Formula, Space group, System, Functional, Theoretical largest spacing between adjacent energy levels near the Fermi level [eV], Theoretical gap between the highest occupied and lowest unoccupied levels [eV], expt.
monoclinic K₂AgVS₄, #15, "neutral potassium on the silver site (K_Ag), calculated in a cell of 32 atoms", HSE06, 2.231, 2.231, -
GaF3, R-3c, "neutral H interstitial, 32-atom cell", r2SCAN, 5.755, 0.000, undoped GaF3 (R-3c): band gap 9.8 eV